Within GGA-PBEsol, Fe4Ni5 (I4/m) (remark: without LO-TO splitting) is found to have an ω_max(Γ) of 295 cm^-1.

ordered Cs0.5Na0.5TaO3 (Amm2) was studied in GGA-PBEsol (remark: without LO-TO splitting), where its ω_max(Γ) equals 840 cm^-1.

Within PET-OMAD-S+D3(BJ) (machine-learned potential), C4H3Cl2NS (P2_1/c) (external pressure of 6 GPa) (remark: without LO-TO splitting) is found to have an ω_max(Γ) of 3191 cm^-1.

Nb2Ir2GaBi (I-42d) was studied in GGA-PBEsol (remark: without LO-TO splitting), where its ω_max(Γ) equals 246 cm^-1.

CaSnTeO6 (P312) was studied in GGA-PBEsol (remark: without LO-TO splitting), where its ω_max(Γ) equals 666 cm^-1.

Within GFN1-xTB (tight binding), In2Al6As7Bi (P3m1) (remark: without LO-TO splitting) is found to have an ω_max(Γ) of 340 cm^-1.

Within PET-OMat-S (machine-learned potential), LiSmAg2P2 (P-3m1) (remark: without LO-TO splitting) is found to have an ω_max(Γ) of 312 cm^-1.

Within GAM, RbAg2TlSe2 (P-3m1) (remark: without LO-TO splitting) is found to have an ω_max(Γ) of 114 cm^-1.

CsCl-type HfRu (under uniaxial strain of +3% in the [111] direction, other dimensions fixed) was studied in GGA-PBEsol (remark: without LO-TO splitting), where its ω_max(Γ) equals 164 cm^-1.

Within GGA-PBEsol, H8Zn3P2O12 (P2_1/c) (remark: without LO-TO splitting) is found to have an ω_max(Γ) of 3026 cm^-1.

Within AM05, antiperovskite La3InN (Pm-3m) (biaxially strained by +4.5% in the (001) plane, cell otherwise fixed) (remark: without LO-TO splitting) is found to have an ω_max(Γ) of 299 cm^-1.

Co2BiSbO8 (Immm) was studied in GGA-PBEsol (remark: without LO-TO splitting), where its ω_max(Γ) equals 700 cm^-1.

Within MACE-MPA-0 (machine-learned potential), SnGe2SiTe8 (P-4) (remark: without LO-TO splitting) is found to have an ω_max(Γ) of 322 cm^-1.

ordered BaMg0.75Zn0.25 (P4/mmm) was studied in DFT-LDA (remark: without LO-TO splitting), where its ω_max(Γ) equals 164 cm^-1.

Within r2SCAN meta-GGA, InPS2Se2 (P1) (remark: without LO-TO splitting) is found to have an ω_max(Γ) of 527 cm^-1.

HfMnRhIr (P-42m) was studied in PET-OMat-S (machine-learned potential) (remark: without LO-TO splitting), where its ω_max(Γ) equals 224 cm^-1.

ordered Mg0.5Zn0.5Bi2Se4 (R3m) was studied in MACE-MPA-0 (machine-learned potential) (remark: without LO-TO splitting), where its ω_max(Γ) equals 195 cm^-1.

FePt4Pd4 (I4/mmm) was studied in PET-OMat-S (machine-learned potential) (remark: without LO-TO splitting), where its ω_max(Γ) equals 214 cm^-1.

Ru6Ga5Sn (Cmmm) was studied in PET-OMat-S (machine-learned potential) (remark: without LO-TO splitting), where its ω_max(Γ) equals 240 cm^-1.

InFeIr2 (Fm-3m) was studied in GGA-PBEsol (remark: without LO-TO splitting), where its ω_max(Γ) equals 208 cm^-1.

Within PET-OMat-S (machine-learned potential), Au2CuSn (Fm-3m) (remark: without LO-TO splitting) is found to have an ω_max(Γ) of 113 cm^-1.

Within rVV10, C9H4ClN3S2 (P21/c) (remark: without LO-TO splitting) is found to have an ω_max(Γ) of 3148 cm^-1.

Within GGA-PBEsol, PbZnTe2 (P3m1) (remark: without LO-TO splitting) is found to have an ω_max(Γ) of 185 cm^-1.

Within PET-OMat-S (machine-learned potential), V5C4N (R-3m) (remark: without LO-TO splitting) is found to have an ω_max(Γ) of 725 cm^-1.

ordered Ba2AuSb0.5P0.5 (P2/m) was studied in r2SCAN meta-GGA (remark: without LO-TO splitting), where its ω_max(Γ) equals 184 cm^-1.

ScMn2Ga4 (I4/mmm) was studied in GGA-PBEsol (remark: without LO-TO splitting), where its ω_max(Γ) equals 299 cm^-1.

RuF2Br2 (Cmmm) was studied in optB88-vdW (remark: not the ground state; without LO-TO splitting), where its ω_max(Γ) equals 608 cm^-1.

Within N12, SrOs2O6 (P6_3/mcm) (remark: without LO-TO splitting) is found to have an ω_max(Γ) of 668 cm^-1.

Within PET-OMat-S (machine-learned potential), ordered Ti2Ga0.5Al0.5N (P-6m2) (remark: without LO-TO splitting) is found to have an ω_max(Γ) of 596 cm^-1.

Within MACE-MPA-0 (machine-learned potential), ordered Cd2Ge0.5Si0.5O4 (P2/m) (remark: without LO-TO splitting) is found to have an ω_max(Γ) of 682 cm^-1.

TaMoIr2Co4 (Amm2) was studied in GGA-PBEsol (remark: without LO-TO splitting), where its ω_max(Γ) equals 283 cm^-1.

Pb4SnSe3Te2 (R-3m) was studied in PET-OMat-S (machine-learned potential) (remark: without LO-TO splitting), where its ω_max(Γ) equals 153 cm^-1.